Relaxed structures from a DFT study of the gas-phase silylation RuOF4 + Si2Cl6 → RuO(SiCl3)F3 + SiCl3F

They can include metastable forms and fragments. Learned potentials proposed many of the starting structures.

A free molecule (3 Cl, 3 F, 1 O, 1 Ru and 1 Si atoms, singlet), relaxed in ωB97X-D3(BJ):
9
pbc="F F F"
Ru 0.045 0.908 0.731
Cl 1.233 -2.117 -0.414
Si -0.247 -0.852 -0.885
Cl -2.071 -1.653 -0.652
Cl -0.065 -0.08 -2.727
F 1.52 1.262 -0.362
F -0.645 -0.415 1.858
F 1.335 0.983 2.046
O -1.106 1.964 0.405
